At the RPBE level, the (0001) surface of ScRh4In4 (R-3m) shows an Ead of H using RPBE of -0.19 eV, an adsorption energy of CH3 calculated with the RPBE functional of 0.94 eV and a ΔE(*H) − ΔE(*CH3) (GGA-RPBE) of -1.13 eV.
At the RPBE level, the (103) face of scandium nickel silicide (ScNi2Si2) (I4/mmm, no. 139) shows an Ead of H using RPBE of -0.23 eV, an Ead of N using RPBE of -0.71 eV and a RPBE adsorption energy difference E_ads(H) − E_ads(N) of 0.49 eV.
According to RPBE, the (001) face of titanium niobium sulfide (TiNb6S8) (P2/m, no. 10) has an Ead of H using RPBE of -0.72 eV.
At the RPBE level, intermetallic Co2Ni3Zn4(001) (P2/m, no. 10) shows an Ead of H using RPBE of -0.42 eV.